formula & space group & system & functional & remark & result \\
\hline
wurtzite GaN & - & Mn–Si complex (Mn_{Ga}–Si_{Ga}), most stable configuration of each charge state & HSE & not checked against measurements & ε(+1/0) − E_v 1.23 eV; pressure coefficient of the (+1/0) transition level relative to the valence band maximum 14 meV/GPa; pressure derivative of the (+1/0) level depth below the conduction-band minimum 24 meV/GPa \\
ZrSiO4 & I41/amd, No. 141 & H in an interstitial position, net spin moment: 1 μB for charge 0, 0 μB for charge -1, metastable defect configuration for charge 0 & DD-r2SCAN & one charge is never the lowest (negative U) & ε(0/−1) − E_v 4.14 eV; E_c − ε(0/−1) 3.54 eV \\
rutile SnO2 & P42/mnm, No. 136 & substitutional Mo on the Sn site, most stable configuration of each charge state & r²SCAN & not checked against measurements & ε(+2/+1) − E_v 0.60 eV; pressure coefficient of the (+2/+1) transition level relative to the valence band maximum 1 meV/GPa; pressure derivative of the (+2/+1) level depth below the conduction-band minimum 53 meV/GPa \\
luzonite Ga3AlAs4 & - & substitutional Pb on the Al site, ordered phase of the alloy & r2SCAN with HSE06 band edges & spin-orbit coupling matters here, and is left out; this method missed its lab check & ε(+1/0) − E_v 1.35 eV; E_c − ε(+1/0) 0.32 eV \\
Ag atom dissolved interstitially in amorphous Si3N4 & - & averaged over the lowest-energy site in each cell & r2SCAN+rVV10 on r2SCAN geometries & not checked against measurements; a learned potential made the glass; the guest binds to a flaw of the glass in some cells; charge or spin leaves the guest in some cells; inside a band & ε(+2/+1) − E_v -0.37 eV \\
an extra Co atom in amorphous Al3O3N & - & mean over cells' lowest sites & r2SCAN+rVV10 on r2SCAN geometries & not checked against measurements; a learned potential made the glass & ε(+3/+2) − E_v 0.40 eV; ε(+2/+1) − E_v 1.22 eV; ε(+1/0) − E_v 2.96 eV; ε(0/−1) − E_v 3.52 eV \\
zincite (ZnO) & - & substitutional P on the O site, spin-polarized, total moment 0 μB at charge state +1 and 1 μB at charge state 0 & HISS & one charge is never the lowest (negative U); this method missed its lab check & ε(+1/0) − E_v 1.68 eV; E_c − ε(+1/0) 1.78 eV \\
rutile TiO2 & P42/mnm, No. 136 & substitutional Mg on the Ti site & HSE & the host's gap is unsure & ε(0/−2) − E_v 0.58 eV \\